Computed values

r2SCAN+rVV10 run on C6H10Cu4I4N8S2 (P-1) finished: B/G = 2.03, longitudinal speed of sound = 2.87 km s⁻¹, vt = 1.56 km s⁻¹, mean sound speed = 1.74 km s⁻¹, ΘD = 213 K, κ_min = 0.56 W/m-K
r²SCAN run on Hf5TaN6 (C2/m) (remark: metallic, and in good metals electrons carry most of the heat) finished: B/G = 1.88, longitudinal speed of sound = 5.95 km s⁻¹, vt = 3.32 km s⁻¹, mean sound speed = 3.70 km s⁻¹, ΘD = 489 K, κ_min = 1.4 W/m-K